r2SCAN gives the 99Ru Mössbauer effect in hexagonal Mn3Ru3ZnP4 [#187] a Ru isomer shift relative to Ru metal of -0.48 mm/s, a Ru Mössbauer quadrupole coupling constant e²qQ of -0.57 mm/s, an electric field gradient (EFG) Vzz at ruthenium nuclei of -7.38 ×10²¹ V/m² and an EFG asymmetry (Ru) of 0.96. r²SCAN+rVV10 predicts that trigonal Sn4AsTe7 [#164] has a V/N of 31.0 A^3/atom. r2SCAN gives monoclinic La12Rh2Ir5 [#12] a ρλ along the worst axis of 40.3 ×10⁻¹⁶ Ω m². r²SCAN+rVV10 predicts that orthorhombic AgBi3 [#44] has a width of the hyperbolic region of 0.00 eV and an average interband ε₂ between 800 and 2500 nm of 56.